Computed values

## cubic NpScRa2O6 (Fm-3m)
DFT (r2SCAN) results
d_NN(Sc–O): 2.14 Å
d_NN(Np–O): 2.15 Å
d_NN(Ra–O): 3.03 Å

## rhombohedral In2Ru3Nb2 (R-3m)
DFT (r2SCAN) results
d_NN(Nb–Ru): 2.55 Å
d_NN(Ru–In): 2.81 Å

## monoclinic C6H2Br2Cl3NO (P2_1/c)
r2SCAN+rVV10 results
d_NN(H–N): 1.02 Å
d_NN(C–H): 1.08 Å
d_NN(C–O): 1.22 Å
d_NN(C–N): 1.34 Å
shortest C–C distance: 1.39 Å
d_NN(C–Cl): 1.76 Å

## GdTmAg2O4 (P-3m1)
DFT (r2SCAN) results
d_NN(Ag–O): 2.06 Å
d_NN(Tm–O): 2.25 Å
d_NN(Gd–O): 2.30 Å

## tetragonal PtAc2N2 (I4/mmm)
DFT (r2SCAN) results
d_NN(Pt–N): 2.13 Å
d_NN(Ac–N): 2.47 Å

## hexagonal Ta3InSe6 (P6_3/mcm)
r2SCAN+rVV10 results
d_NN(Ta–Se): 2.59 Å
d_NN(In–Se): 3.08 Å

## monoclinic Ca10VO24P5F2 (Pm)
DFT (r2SCAN) results
d_NN(P–O): 1.53 Å
d_NN(V–O): 1.69 Å
d_NN(Ca–F): 2.29 Å
d_NN(Ca–O): 2.29 Å

## orthorhombic Bi3Sr7N2 (Cmmm)
r2SCAN+rVV10 results
d_NN(Sr–N): 2.55 Å
d_NN(Sr–Bi): 3.50 Å